1. ordered Zr0.5Ti0.5Si2 in Amm2, No. 38, V_Si[0] (site 2 of 4), periodic cell with 30 atoms: DFT-PBEsol density of states within about 0.4 eV of the Fermi level 0.303 states/eV per atom
2. Ga9Nb2Zr in C2/m, No. 12: DFT-PBE density of states within about 0.4 eV of the Fermi level 0.227 states/eV per atom
3. GeLa2Sn2Zn6 in Amm2, No. 38: DFT-PBEsol density of states within about 0.4 eV of the Fermi level 0.213 states/eV per atom, energy of mixing from La2Zn6Ge3 and La2Zn6Sn3 in the P-62m structure 6.867 meV/atom
4. ordered InTe0.5Se0.5 in P4/mmm, No. 123, Se_i[0], periodic cell with 32 atoms: DFT-PBE density of states within about 0.4 eV of the Fermi level 0.404 states/eV per atom
5. hexagonal close-packed zirconium, (10-10)-oriented surface, 13.8 Å thick film: DFT-PBEsol density of states within about 0.4 eV of the Fermi level 1.313 states/eV per atom
6. ordered W0.5Mo0.5N in P63/mmc, No. 194, H_i[0], periodic cell with 32 atoms: optB86b-vdW density of states within about 0.4 eV of the Fermi level 0.401 states/eV per atom
7. Si4C3Ge in Cm, As substituting for C (site 2 of 3), 16.7% As: LAK density of states within about 0.4 eV of the Fermi level 0.094 states/eV per atom
8. MoN4TaW2 in P3m1, No. 156, W_Mo[0], periodic cell with 32 atoms: DFT (LDA) density of states within about 0.4 eV of the Fermi level 0.345 states/eV per atom